Calculated properties

Task: estimate the DFT-PBEsol result for K<sub>2</sub>TeBr<sub>4</sub>I<sub>2</sub> in C2/m.
Answer: average volume per atom 36.1 A^3/atom